DFT results

gas-phase bond fission of AsFCl yielding AsF + Cl | PBE0-D3(BJ)//ωB97X-D3(BJ) (remark: not checked against measurements) | energy required to break the bond at T = 0 K: 3.35 eV
clean Mo(110), surface Mo atom (bonded to 10 Mo, and to O of the adsorbate; 0.1 Å above the adsorbate-free surface's top heavy atom; one of 3 alike) beside intact adsorbed Si(OEt)4, coverage 0.89 per nm² | PBEsol ΔSCF on r2SCAN+rVV10 geometries (remark: its lab check passed, but had no case like this; partly dissociated, with a bond stretched by over 18%) | binding energy Eb of the molybdenum 3d5/2 level with respect to the Fermi energy after calibration to one experimental line: 227.85 eV | ΔBE(Mo 3d5/2) vs. the substrate peak: -0.05 eV
a-InGaZnO (In:Ga:Zn = 1:2:1), Zn atom (neighbours O at 1.94, 2.01 and 2.04 Å; H at 1.67 Å; nearest metal Ga at 2.85 Å; 1.67 Å from the defect) at interstitial H (charge -1; as H on metal; nearest metals Zn at 1.7 Å, Ga at 1.9 Å, Ga at 2.5 Å, Ga at 2.8 Å and Zn at 3.1 Å) | HSE06 on r2SCAN geometries (remark: such values missed their lab check; a learned potential made the glass; usually not the lowest form at this charge; includes a lasting rearrangement of the glass) | ⁶⁷Zn C_Q: 22.5 MHz | EFG tensor asymmetry: 0.55
3R-stacked bilayer WS2 (AbA BcB), at -2% biaxial strain, sites lettered from the bottom, anions in capitals | rev-vdW-DF2 (remark: not checked against measurements) | VBM relative to the vacuum level above: -5.748 eV | CB edge position vs. top vacuum level: -4.211 eV
a-In-Zn-O (cation ratio In:Zn = 1:3), Zn atom (bonded to 4 O; 3.64 Å from the defect) at an O vacancy (charge 0; the missing O was bonded to 1 In and 3 Zn; nearest metals Zn at 1.4 Å, Zn at 1.8 Å, In at 2.0 Å, Zn at 2.5 Å and Zn at 3.1 Å) | LAK on r2SCAN geometries (remark: such values missed their lab check; a learned potential made the glass; the structure isn't a minimum in HSE06) | ⁶⁷Zn C_Q: 24.6 MHz
oxygen vacancy in amorphous In–Ga–Zn–O (In:Ga:Zn = 4:2:3) | HSE (remark: a learned potential made the glass; not checked against measurements; the RPA puts such levels lower in energy; leaves out sites that trap nothing; some of its traps are shallow in r2SCAN, and may ionise in a larger cell) | σ[ε(+2/0)], site-to-site: 0.38 eV | site-to-site variation (standard deviation) of the +2/0 level, after any energetically favourable hop at each charge: 0.30 eV | inter-site standard deviation of the ε(+2/0) transition level, same-site charge states: 0.26 eV
Si0.5Ge0.5(100), with OH on each dimer's Si and H on its Ge, on alternate sides of the row, after replacing 3.3 OH per nm² by Cl, 1.23 nm² cell | r2SCAN+rVV10 (remark: one random arrangement of the alloy) | broken back-bond count per simulation cell: 0.0
Mn at the coincidence interface of Cu(111) with two sheets of graphene, one solute atom per 0.66 nm², matched at 12:13 surface cells, rotated by 16.1°, graphene strained by -1.5% and -1.5% | r2SCAN+rVV10 (remark: the same calculation in r2SCAN missed its lab check; an idealized interface, with no sites tried inside the graphene) | solute-induced change in the work of separation per solute atom in the Rice-Wang model, solute on the Cu side after fracture (negative = embrittling): -0.06 eV | Δ(2γ_int), solute on the Cu fracture surface: -0.01 J/m2